First-principles data

[r²SCAN] Al_Si at the (103)[010] symmetric tilt grain boundary in C11b MoSi2, areal solute density 1/0.99 nm⁻² (remark: not checked against measurements): Rice-Wang change in the work of separation per solute atom (negative if embrittling) (solute at its most stable site on either fracture surface) = 0.43 eV, change in the work of separation per area (solute at its most stable site on either fracture surface) = 0.07 J/m², free-surface segregation energy from a substitutional site in bulk MoSi2 (negative if bound) (solute at its most stable site on either fracture surface) = 0.02 eV
[RPBE] Ti substituting for Ni at the NiAl(110)/Ta-terminated WC-type TaN(0001) coincidence interface, A = 1.51 nm² per solute, coincidence lattice of 13:20 surface meshes, azimuthal rotation 16.1°, TaN strained by 1.5% and -0.6% (remark: the same calculation in r2SCAN missed its lab check; an idealized interface, with no sites tried inside the TaN; the conductor would break within itself first): Rice-Wang change in the work of separation per solute atom (negative if embrittling) (solute on the TaN fracture surface) = 0.25 eV
[PBEsol] hcp Ru (11-23)[1-100] symmetric tilt grain boundary containing Zr, areal solute density 1/0.83 nm⁻² (remark: only its sign in r2SCAN was checked against measurements): Rice-Wang change in the work of separation per solute atom (negative if embrittling) (solute at its most stable site on either fracture surface) = -0.33 eV
[PBEsol] Si at the Σ19 (116)[1-10] symmetric tilt grain boundary in bcc W, one solute atom per 0.62 nm² (remark: only its sign in r2SCAN was checked against measurements): Rice-Wang change in the work of separation per solute atom (negative if embrittling) (solute at its most stable site on either fracture surface) = -0.59 eV
[PBEsol] Fe at the Cu/TiN coincidence phase boundary with (111) planes facing each other and Ti-terminated TiN, A = 0.66 nm² per solute, coincidence lattice of 4:3 surface meshes, azimuthal rotation 30°, TiN strained by -2.4% and -2.4% (remark: the same calculation in r2SCAN missed its lab check; an idealized interface, with no sites tried inside the TiN; the conductor would break within itself first): Rice-Wang change in the work of separation per solute atom (negative if embrittling) (solute on the TiN fracture surface) = 0.69 eV
[RPBE] Ga at the Al Σ11 (113) symmetric tilt GB with [1-10] tilt axis (fcc), areal solute density 1/0.93 nm⁻² (remark: only its sign in r2SCAN was checked against measurements): Rice-Wang change in the work of separation per solute atom (negative if embrittling) (solute at its most stable site on either fracture surface) = -0.35 eV
[PBEsol] Co at the coincidence interface of Mo(110) with Ru(0001), one solute atom per 1.05 nm², matched at 15:16 surface cells, rotated by 24.7°, Ru strained by 3% and 0.9% (remark: the same calculation in r2SCAN missed its lab check; an idealized interface, with no sites tried inside the Ru): Rice-Wang change in the work of separation per solute atom (negative if embrittling) (solute on the Mo fracture surface) = 0.05 eV
[PBEsol] Pt at the Mo(110)/TiN(001) coincidence interface, A = 0.84 nm² per solute, coincidence lattice of 12:10 surface meshes, azimuthal rotation 26.2°, TiN strained by -1.9% and -4.1% (remark: the same calculation in r2SCAN missed its lab check; an idealized interface, with no sites tried inside the TiN; the fracture surfaces are metastable): Rice-Wang change in the work of separation per solute atom (negative if embrittling) (solute on the Mo fracture surface) = -0.65 eV
[RPBE+D4] Ru solute at the Rh(111)∥BLG coincidence-lattice interface, 1 solute per 0.81 nm², 13:16 surface-cell coincidence, twist 13.9°, graphene strain -1.6% and -1.6% (remark: the same calculation in r2SCAN missed its lab check; an idealized interface, with no sites tried inside the graphene; its dispersion energy is unsure; its electronic state is unsure): Rice-Wang change in the work of separation per solute atom (negative if embrittling) (solute on the Rh fracture surface) = 0.02 eV
[r²SCAN] Ti substituting for Co at the coincidence interface of Si-terminated CoSi2(111) with Si-terminated 3C-SiC(111), A = 1.10 nm² per solute, coincidence lattice of 9:13 surface meshes, azimuthal rotation 13.9°, SiC strained by 1.5% and 1.5% (remark: this method missed its lab check; an idealized interface, with no sites tried inside the SiC; may depend strongly on the coverage; includes a transfer of charge that parted faces wouldn't have): Rice-Wang change in the work of separation per solute atom (negative if embrittling) (solute on the SiC fracture surface) = 0.62 eV, change in the work of separation per area (solute on the SiC fracture surface) = 0.09 J/m²
[r²SCAN] Σ3 (111)[1-10] symmetric tilt CSL boundary in CsCl-type RhAl with Rh substituted by Ta, areal solute density 1/0.61 nm⁻² (remark: not checked against measurements; the fracture surfaces are metastable): Rice-Wang change in the work of separation per solute atom (negative if embrittling) (solute at its most stable site on either fracture surface) = -0.66 eV, change in the work of separation per area (solute at its most stable site on either fracture surface) = -0.17 J/m², free-surface segregation energy from a substitutional site in bulk RhAl (negative if bound) (solute at its most stable site on either fracture surface) = -2.39 eV
[PBEsol] P at the Ir/TaN coincidence phase boundary, (111) plane of Ir against the N-terminated (0001) plane of WC-type TaN, A = 1.02 nm² per solute, coincidence lattice of 16:13 surface meshes, azimuthal rotation 13.9°, TaN strained by 2.7% and 2.7% (remark: the same calculation in r2SCAN missed its lab check; an idealized interface, with no sites tried inside the TaN; the fracture surfaces are metastable): Rice-Wang change in the work of separation per solute atom (negative if embrittling) (solute on the Ir fracture surface) = -0.90 eV